{"formula": "Li3SbO4 (lithium orthoantimonate)", "sg": "No. 13", "xc": "r²SCAN", "energy change ΔE on splitting off solid Li2O [eV per formula unit]": 0.96}